DFT results

r²SCAN molecular dynamics gives one impact of a neutral 50 eV Ar atom on rearranged form of amorphous Al2O3 with F (incident along the normal, aimed at a point 0.1 Å from the highest Al atom, on a line that passes 0.84 Å from F 1.3 Å above the top and 0.10 Å from Al at the top, slab at 0 K) (remark: one trajectory, not a mean; a learned potential made the glass) a greatest recoil energy of any of the slab's F atoms of 20.90 eV.